Computed values

PBE gives a neutral Ge-on-Te antisite in α-GeTe (R3m) (32-atom cell) (remark: doubtful) a calculated widest DOS gap near the Fermi level E_F of 0.474 eV and a calculated ε(lowest unoccupied) − ε(highest occupied) of 0.000 eV. In experiments on undoped GeTe (R3m), the optical gap is 0.8 eV (crystalline, approximate absorption edge, probably Burstein-shifted above the true gap).

HSE06@PBE predicts that trigonal W3MoS7Se (P3m1) has a calculated widest DOS gap near the Fermi level E_F of 1.099 eV and a calculated ε(lowest unoccupied) − ε(highest occupied) of 1.099 eV.

rVV10 predicts that orthorhombic GeS2 (Ibam) (biaxially strained by -2.4% in the (001) plane) has a calculated widest DOS gap near the Fermi level E_F of 1.317 eV and a calculated ε(lowest unoccupied) − ε(highest occupied) of 1.317 eV. As measured, unstrained GeS2 (amorphous) has an optical gap of 3.15 eV.

r2SCAN gives rhombohedral Li6SbAs (R-3m) a calculated widest DOS gap near the Fermi level E_F of 1.236 eV and a calculated ε(lowest unoccupied) − ε(highest occupied) of 1.236 eV.

PBE0 predicts that N substituting for O (site 6 of 10) in Ta3VO10 (Pm) (5% N) has a calculated widest DOS gap near the Fermi level E_F of 2.207 eV, a calculated ε(lowest unoccupied) − ε(highest occupied) of 2.207 eV, a net μ_spin per cell of 1 μ_B and a maximum spin magnetic moment on a single atom of 0.568 μ_B.

HSE06 predicts that a selenium-for-chlorine substitution in antiperovskite Na3OCl (1/8 substitution) has a calculated widest DOS gap near the Fermi level E_F of 3.019 eV, a calculated ε(lowest unoccupied) − ε(highest occupied) of 0.440 eV, a net μ_spin per cell of 1 μ_B and a maximum spin magnetic moment on a single atom of 0.245 μ_B.

HSEsol predicts that a neutral vacancy on the oxygen sublattice (site 5 of 10) in triclinic In4AsPO10 (P1) (supercell of 32 atoms) has a calculated widest DOS gap near the Fermi level E_F of 2.432 eV and a calculated ε(lowest unoccupied) − ε(highest occupied) of 2.432 eV.

r2SCAN+D3(BJ) gives neutral antisite silicon on the germanium sublattice (site 2 of 4) in monoclinic Ge2SiN4 (Pm) (supercell of 28 atoms) a calculated widest DOS gap near the Fermi level E_F of 3.527 eV and a calculated ε(lowest unoccupied) − ε(highest occupied) of 3.527 eV.

r2SCAN predicts that monoclinic GeSiN2O (P21) has a calculated widest DOS gap near the Fermi level E_F of 4.433 eV and a calculated ε(lowest unoccupied) − ε(highest occupied) of 4.433 eV.

HSE06 gives neutral antisite tellurium on the selenium sublattice (3-fold site) in a sheet of Bi4Te3Se3 (supercell of 20 atoms) a calculated widest DOS gap near the Fermi level E_F of 1.377 eV and a calculated ε(lowest unoccupied) − ε(highest occupied) of 1.377 eV.

PBE gives a scandium-for-hafnium substitution in tetragonal HfZrO4 (P-4m2) (1/4 substitution) a calculated widest DOS gap near the Fermi level E_F of 4.096 eV and a calculated ε(lowest unoccupied) − ε(highest occupied) of 0.000 eV.

PBEsol gives a neutral vacancy on the boron sublattice (site 4 of 5) in monoclinic Al3B5N8 (Cm) (supercell of 32 atoms) a calculated widest DOS gap near the Fermi level E_F of 2.060 eV and a calculated ε(lowest unoccupied) − ε(highest occupied) of 0.000 eV.

RPBE gives K2PtC2 (P-3m1) a calculated widest DOS gap near the Fermi level E_F of 1.098 eV and a calculated ε(lowest unoccupied) − ε(highest occupied) of 1.098 eV.

PBE0@PBE predicts that Au substituting for Pt in Rb2PtS2 (Immm) (14.3% Au) (remark: doubtful) has a calculated widest DOS gap near the Fermi level E_F of 1.677 eV.

mBJ predicts that neutral antisite phosphorus on the aluminum sublattice (next to 1 As and 3 Sb) in rhombohedral Al4P2AsSb (R3m) (supercell of 32 atoms) has a calculated widest DOS gap near the Fermi level E_F of 0.318 eV and a calculated ε(lowest unoccupied) − ε(highest occupied) of 0.318 eV.

LDA predicts that BC8 C has a calculated widest DOS gap near the Fermi level E_F of 2.511 eV and a calculated ε(lowest unoccupied) − ε(highest occupied) of 2.511 eV. Experimentally, C (phase not stated) has a band gap of 5.5 eV (indirect).